Compound, Method, Remark, log10 of the rate constant of the forward reaction in s⁻¹ at 200 °C, log10 of the rate constant of the forward reaction in s⁻¹ at 300 °C, log10 of the rate constant of the forward reaction in s⁻¹ at 400 °C, "log10(k_rev/s⁻¹) at 300 °C, per site at unit coverages"
reaction Ru(cyclo[C(CHCH3)CHCHCHCH])(EtCp)* → Ru(EtCp)* + cyclo[C(CHCH3)CHCHCHCH]* on Ru(10-11), harmonic transition-state theory on rev-vdW-DF2, "this method missed its lab check on barriers; close to its periodic image, so may depend on the cell's size; no saddle, and the path may rise further", -0.3, 2.2, 3.9, -4.5